Zn2Si (space group Fm-3m), biaxially strained by -2% in the (001) plane
functional: HSE12s
density of states within about 0.2 eV of the Fermi level: 0.165 states/eV per atom
mean Fermi velocity: 9.960 10⁵ m/s
energy relative to the unstrained cell: 5.713 meV/atom
mean in-plane stress, positive in tension: -2.706 GPa

h-Al2Ti, shear strain of +4.5% between the [100] and [001] directions
functional: HSE06
density of states within about 0.2 eV of the Fermi level: 0.291 states/eV per atom
energy relative to the unstrained cell: 10.03 meV/atom
shear stress: 4.597 GPa